Hf5Ru4In (space group P4/mmm) by WC (remark: doubtful: it includes the strain energy of another functional's geometry) → formation energy per atom -0.64 eV per atom
Fe4Pd5 (space group I4/mmm) by MEAM (force field) → lowest q = 0 optical phonon frequency ν_opt (minus sign if imaginary) 93.61 1/cm
AlOCl, sheet by DFT-LDA → ionization potential (IP) 8.25 eV
ZrNiCuAl (space group P-3m1) by HSE06 hybrid DFT → D(E) averaged from about 0.4 eV below to about 0.4 eV above EF 0.392 states/eV per atom
SrCu2Sn (space group P6_3/mmc) by r2SCAN meta-GGA → formation energy per atom -0.28 eV per atom
Nb2CuCS2 (11-20) (space group P3m1), t_film = 5.0 Å by DFT (PBEsol) → D(E) averaged from about 0.2 eV below to about 0.2 eV above EF 0.275 states/eV per atom
MnGaSn (space group I4/mmm) by r2SCAN meta-GGA (remark: doubtful) → elastic constant C44 45.77 GPa, ν_VRH 0.243, longitudinal wave velocity of the polycrystalline aggregate 3.954 km/s, speed of sound (shear waves, polycrystal) 2.305 km/s, ΘD (elastic) 285.4 K
PbN3Br (space group Pnma), (010) surface, 8.4 Å film by HISS → theoretical minimum direct band gap 4.100 eV
Nb6Cr7 (space group R-3m), (10-11) surface, 12.5 Å film by HSE06 hybrid DFT → theoretical energy band gap 0.00 eV
Y2Pt (space group Pnma), Zn_{Pt} center, 1 in every 8 substituted by r²SCAN+SOC → D(E) averaged from about 0.4 eV below to about 0.4 eV above EF 0.872 states/eV per atom
Y3Rh2In (110) (space group P4/mmm), t_film = 9.5 Å by rev-vdW-DF2 → E_vac − EF 3.67 eV
Hf2Nb2CN2 (space group C2) by DFT (PBEsol) (remark: doubtful: it relaxed to a cell whose proportions differ from the given one's by over 8%) → D(E) averaged from about 0.4 eV below to about 0.4 eV above EF 0.422 states/eV per atom